DFT results

Zr2TiNi2 (Pnnm), (221) surface, no spin by DFT (r2SCAN) => surface formation energy 1.89 J/m2